r²SCAN on r²SCAN+rVV10 geometries gives a W atom (in F4HOW; bonded to 4 F and O, and to 2 O of the surface) of the adsorbed product of the step O-WF5* + H2O → O-WF4(OH)* + HF (earlier: WF6 binds at O-H and loses F as HF) on a-InGaZnO4 (6.9 OH/nm²) (adsorbed at an areal density of 0.86/nm²) (remark: one small patch, and a learned potential made the glass; the surface is metastable, as it has a lower form; the product may have lower forms) a Bader charge on W in the ground state of 3.27 e.
RPBE//r²SCAN+rVV10 predicts that the reaction O-Sn(NMe2)3* + H → O-Sn(NMe2)2(NMeCH2)* + H2 (hydrogen abstraction by a radical; following O-H* + Sn(NMe2)4 → O-Sn(NMe2)3* + HNMe2; the grafted Sn is bonded to one O of the surface) on low-cristobalite SiO2(101) with 4.9 single silanol groups per square nanometre (1.63 nm² surface cell) (remark: not checked against measurements; no saddle was found) has an overall energy barrier including desorption (largest rise from any state to a later one) of 0.00 eV.